DFT results

[r²SCAN molecular dynamics] Si2N2O, recoiling Si atom, sinoite structure, axes c < b < a, bonded to 3 N and 1 O, 200-atom cell at 0 K, kicked about 3° off [001], 12° from pointing at a bonded neighbour, on a line that passes 0.2 Å from the Si atom 4.8 Å ahead, one trajectory after a recoil of 22.6 eV: time at which the potential energy reaches its maximum = 46.7 fs, distance of the primary knock-on atom (PKA) from its initial position when the potential energy is highest = 0.76 Å, minimum N–N distance reached in the cell = 1.47 Å, minimum N–O distance reached in the cell = 2.44 Å, minimum N–Si distance reached in the cell = 1.25 Å, minimum O–O distance reached in the cell = 2.84 Å
[r²SCAN molecular dynamics] gallium(III) phosphide (space group F-43m), knocked-on gallium atom, bonded to 4 P, 144-atom cell at 0 K, kicked along [0.34 0.92 -1], 49° from pointing at a bonded neighbour, on a line that passes 1.0 Å from the Ga atom 3.7 Å ahead, one trajectory after a recoil of 11.9 eV: time at which the potential energy reaches its maximum = 193.7 fs, distance of the primary knock-on atom (PKA) from its initial position when the potential energy is highest = 3.77 Å, minimum Ga–Ga distance reached in the cell = 2.18 Å, minimum Ga–P distance reached in the cell = 2.01 Å, minimum P–P distance reached in the cell = 3.20 Å